- monoclinic ZrSn₂Te₆ (C2/m): DFT (LDA) formation energy -0.3 eV atom⁻¹
- TiVRuC (P-3m1): DFT (PBEsol) formation energy -0.5 eV atom⁻¹
- BeGeAs2 (I-42d): DFT (r2SCAN) formation energy -0.3 eV atom⁻¹
- Cd2GeS4 (I-4): DFT (LDA) formation energy -0.6 eV atom⁻¹
- trigonal barium arsenide (P-3m1): N12 formation energy -0.9 eV atom⁻¹
- hexagonal TiAlSi (P-62m): DFT (PBEsol) formation energy -0.5 eV atom⁻¹
- monoclinic CdHgZn₃S₃Te₂ (Cm): vdW-DF-cx (remark: doubtful: it includes the strain energy of another functional's geometry) formation energy -0.5 eV atom⁻¹
- Ba2PbSrO4 (Cmmm): hybrid DFT (HSE06) formation energy -2.2 eV atom⁻¹
- tetragonal TiPdAu (I4mm): DFT (PBEsol) formation energy -0.6 eV atom⁻¹
- cubic Al₃Sn (Pm-3m): hybrid DFT (HSE06) (remark: doubtful: it includes the strain energy of another functional's geometry) formation energy 0.2 eV atom⁻¹
- triclinic Au₂InAlS₂Se₂ (P1): rev-vdW-DF2 formation energy -0.5 eV atom⁻¹
- cubic FrCdI₃ (Pm-3m): LDA+SOC formation energy -1.2 eV atom⁻¹
- tetragonal ordered Rb₀.₅K₁.₅S (P-4m2): DFT (r2SCAN) formation energy -1.2 eV atom⁻¹
- cubic MoAu₂ (Fd-3m): r²SCAN-L formation energy 0.7 eV atom⁻¹
- WTiC2 (P-6): DFT (PBEsol) formation energy 0.0 eV atom⁻¹
- Mg3HfZrTiN6 (C2): optPBE-vdW formation energy -1.6 eV atom⁻¹
- monoclinic Ta₂O₃ (C2/c): SCAN (remark: doubtful: it includes the strain energy of another functional's geometry) formation energy -2.5 eV atom⁻¹
- cubic TaRhCu₄ (F-43m): BLYP formation energy -0.1 eV atom⁻¹
- hexagonal LaAuZn (P-6m2): DFT (r2SCAN) formation energy -0.7 eV atom⁻¹
- tetragonal AgCu₂Br₄ (I-4): PET-OMat-S (machine-learned potential) formation energy -0.5 eV atom⁻¹
- ScAlN2 (R3m): optB88-vdW formation energy -1.7 eV atom⁻¹
- monoclinic Cu₂ZnI₃Cl (Cm): PET-OMat-S+D3(BJ) (machine-learned potential) formation energy -0.6 eV atom⁻¹
- tetragonal NaGaGeSe₄ (I-4): DFT (PBEsol) formation energy -0.6 eV atom⁻¹
- W3Rh (Pm-3m): DFT (r2SCAN) formation energy 0.2 eV atom⁻¹